Simulation summary

reaction SiH2N(C(CH3)(NCH3))(CH3)* → SiHN(C(CH3)(NCH3))(CH3)* + H* on Sc/Si-terminated ScSi(010) (axes c < a < b) by harmonic transition-state theory on rev-vdW-DF2 (remark: this method missed its lab check on barriers; the program warned about an electronic state; no saddle, as the path falls straight to the products) -> log10 k$_{fwd}$ (s⁻¹) at 200 °C 8.1, log10 k$_{fwd}$ (s⁻¹) at 300 °C 8.8, log10 k$_{fwd}$ (s⁻¹) at 400 °C 9.4, log10 of the reverse rate constant in s⁻¹ at 300 °C, per site at unit coverages 6.5
the reaction NbH3Cp2* → NbH3(cyclo[CCHCHCHCH])(Cp)* + H* on Si-terminated NbSi2(10-12) by harmonic transition-state theory on rev-vdW-DF2 (remark: this method missed its lab check on barriers; the barrier may be far too high, as the path may not begin at the reactant's lowest pose) -> log10 k$_{fwd}$ (s⁻¹) at 200 °C 11.1, log10 k$_{fwd}$ (s⁻¹) at 300 °C 11.4, log10 k$_{fwd}$ (s⁻¹) at 400 °C 11.6, log10 of the reverse rate constant in s⁻¹ at 300 °C, per site at unit coverages 3.3, log10 of the probability of reaction per surface impingement from the gas at 300 °C 0.0
the reaction acac* + CH3OH* → Hacac* + CH3O* on Ni(111), Hacac: acetylacetone (enol), acac: acetylacetonate by harmonic transition-state theory on RPBE//rev-vdW-DF2 -> log10 of the site-normalized forward rate constant in s⁻¹ at unit coverages, 200 °C 8.7, log10 of the site-normalized forward rate constant in s⁻¹ at unit coverages, 300 °C 9.3, log10 of the site-normalized forward rate constant in s⁻¹ at unit coverages, 400 °C 9.7, log10 of the reverse rate constant in s⁻¹ at 300 °C, per site at unit coverages 9.7
elementary step cyclo[C(CHC)CHCHCHCHCH]* → cyclo[C(CHC)CHCCHCHCH]* + H* on the Ru(10-11) surface by harmonic transition-state theory on r²SCAN+rVV10//rev-vdW-DF2 (remark: the same calculation in rev-vdW-DF2 missed its lab check on barriers) -> log10 k$_{fwd}$ (s⁻¹) at 200 °C 5.9, log10 k$_{fwd}$ (s⁻¹) at 300 °C 7.2, log10 k$_{fwd}$ (s⁻¹) at 400 °C 8.1, log10 of the reverse rate constant in s⁻¹ at 300 °C, per site at unit coverages 7.3